First-principles data

Compound, System, Method, Remark, "ΔE_pass relative to Cl2 molecules, EF at mid-gap of a-ZrO2 (negative = exothermic) [eV]", "DFT reaction energy of HCl passivation with 1/2 H2 by-product, EF at mid-gap in amorphous ZrO2 (negative values exothermic) [eV]"
oxygen vacancy with incorporated chlorine near the interface between amorphous ZrO2 and the amorphous Al2O3 beneath it, 0.1 Å into the amorphous Al2O3 from interface 1, HISS, one site in one model; includes a wider rearrangement of the stack; a lower structure may be missing; not checked against measurements, -0.80, 0.22